Simulation summary

r2SCAN run on LaMgPt (P6̄2m), (112̄0) surface finished: surface energy = 0.9 J/m2
r2SCAN run on lithium scandate (LiScO₂) (R3̄m) finished: net magnetic moment = 0.0 μB/atom